PBEsol run on diffusion of the pair of substitutional Cu and a vacancy on Si sites along the (103)[010] symmetric tilt grain boundary in C11b WSi2 (remark: not checked against measurements) finished: migration barrier (along [010]) = 1.78 eV, migration barrier (along [-301]) = 2.95 eV, migration barrier in the easiest direction minus the bulk's = 1.14 eV, migration barrier in the easiest direction minus the bulk's, plus the segregation energy = -1.11 eV
r2SCAN run on hafnium metal (Hf) in P6_3/mmc, vacancy-mediated migration of K, substitutional on the Hf site, paired with V_Hf (remark: not checked against measurements) finished: migration barrier (in all three dimensions) = 1.37 eV, top of the highest hop in which the guest moves (above the lowest guest-vacancy pair) = 1.37 eV, solute-vacancy binding energy (positive if they attract) = 0.73 eV
PBEsol on r²SCAN geometries run on rhodium monosilicide (RhSi) in Pnma, vacancy-mediated migration of Ag, Rh-site species + V_Rh pair, cell setting with b < a < c (remark: not checked against measurements; an upper bound; activation energies built on it missed their lab check) finished: migration barrier (along [010]) = 3.21 eV, upper bound on the migration barrier (within the (001) plane) = 3.36 eV, upper bound on the migration barrier (in all three dimensions) = 3.65 eV, top of the highest hop in which the guest moves (above the lowest guest-vacancy pair) = 2.44 eV
r2SCAN run on Ni2Al3 in P-3m1, vacancy-mediated migration of Li, substitutional on the Ni site, paired with V_Ni (remark: not checked against measurements; the whole cell distorts, so it may depend on the cell's size; activation energies built on it missed their lab check) finished: migration barrier (in all three dimensions) = 2.67 eV, top of the highest hop in which the guest moves (above the lowest guest-vacancy pair) = 1.45 eV
PBEsol run on diffusion of the pair of substitutional S and a vacancy on Al sites along the (112)[1-10] symmetric tilt grain boundary in θ-CuAl2 (remark: not checked against measurements; the defect's lowest form includes an antisite, and might come apart; a path might leave an antisite behind; a lower path may exist) finished: migration barrier (along [1-10]) = 1.25 eV, migration barrier (along [11-1]) = 1.25 eV, migration barrier in the easiest direction minus the bulk's = 0.39 eV, migration barrier in the easiest direction minus the bulk's, plus the segregation energy = -0.71 eV
PBEsol on r²SCAN geometries run on elemental ruthenium (Ru) in P6_3/mmc, vacancy-mediated migration of Sb, substitutional on the Ru site, paired with V_Ru (remark: not checked against measurements) finished: migration barrier (within the (001) plane) = 2.60 eV, upper bound on the migration barrier (in all three dimensions) = 2.62 eV, top of the highest hop in which the guest moves (above the lowest guest-vacancy pair) = 0.88 eV, solute-vacancy binding energy (positive if they attract) = 0.71 eV
PBEsol on r²SCAN geometries run on tantalum heminitride (Ta2N) in P-31m, vacancy-mediated migration of Fe, substitutional on the Ta site, paired with V_Ta (remark: not checked against measurements; activation energies built on it missed their lab check) finished: migration barrier (within the (001) plane) = 3.13 eV, upper bound on the migration barrier (in all three dimensions) = 3.50 eV, top of the highest hop in which the guest moves (above the lowest guest-vacancy pair) = 2.06 eV
r2SCAN run on ScAl in Pm-3m, vacancy-mediated migration of Cu, substitutional on the Al site, paired with V_Al (remark: not checked against measurements; the whole cell distorts, so it may depend on the cell's size; activation energies built on it missed their lab check) finished: migration barrier (in all three dimensions) = 2.64 eV, top of the highest hop in which the guest moves (above the lowest guest-vacancy pair) = 2.64 eV
PBEsol on r²SCAN geometries run on nickel disilicide (NiSi2) in Fm-3m, vacancy-mediated migration of Cd, substitutional on the Si site, paired with V_Si (remark: not checked against measurements; an upper bound; activation energies built on it missed their lab check) finished: migration barrier (in all three dimensions) = 1.12 eV, top of the highest hop in which the guest moves (above the lowest guest-vacancy pair) = 0.48 eV
RPBE on r²SCAN geometries run on zirconium boride (ZrB2) in P6/mmm, interstitial Nb (Nb_i) diffusion (remark: not checked against measurements) finished: migration barrier (within the (001) plane) = 1.38 eV, migration barrier (in all three dimensions) = 1.57 eV, energy of the true interstitial above the lowest form, where it takes a host atom's site = 0.61 eV, migration barrier as a true interstitial, never resting on a host atom's site = 0.85 eV
PBEsol run on diffusion of the pair of substitutional Cl and a vacancy on Al sites along the coincidence interface of Al3Sc(111) with Ti-terminated TiN(111), surface cell ratio 1:4, misorientation 0°, ε1 = -3.4% and ε2 = -3.4% in TiN (remark: the same calculation in r2SCAN missed its lab check; an idealized interface) finished: migration barrier (along [10-1]) = 1.50 eV, migration barrier (along [-12-1]) = 1.50 eV, migration barrier in the easiest direction minus the bulk's = -0.01 eV, migration barrier in the easiest direction minus the bulk's, plus the segregation energy = 0.01 eV
r2SCAN run on diffusion of the pair of substitutional Mo and a vacancy on Ti sites along the (131) twin boundary in C54 TiSi2, with a the shortest axis and c the longest (remark: not checked against measurements; a path might leave an antisite behind; a lower path may exist) finished: migration barrier (along [10-1]) = 4.65 eV
DD-r²SCAN run on sphalerite (zinc(II) sulfide), interstitial Ge (Ge_i) diffusion, path: the lowest for long-range travel, charge 0 (remark: not checked against measurements) finished: migration barrier = 0.57 eV
PBEsol on r²SCAN geometries run on hafnium diboride (HfB2) in P6/mmm, vacancy-mediated migration of Ca, substitutional on the Hf site, paired with V_Hf (remark: not checked against measurements; activation energies built on it missed their lab check) finished: migration barrier (within the (001) plane) = 6.31 eV, upper bound on the migration barrier (in all three dimensions) = 9.05 eV, top of the highest hop in which the guest moves (above the lowest guest-vacancy pair) = 4.00 eV
PBEsol on r²SCAN geometries run on titanium(III) nitride (TiN) in Fm-3m, interstitial Ga (Ga_i) diffusion (remark: not checked against measurements) finished: migration barrier (in all three dimensions) = 1.43 eV, solution energy at the highest saddle (against bulk Ga) = 11.79 eV
RPBE run on diffusion of the pair of substitutional Ag and a vacancy on Al sites along the Σ3 (112)[1-10] symmetric tilt grain boundary in L12 Al3Sc (remark: not checked against measurements) finished: migration barrier (along [1-10]) = 0.98 eV, migration barrier (along [11-1]) = 0.93 eV, migration barrier in the easiest direction minus the bulk's = -0.03 eV, migration barrier in the easiest direction minus the bulk's, plus the segregation energy = -0.17 eV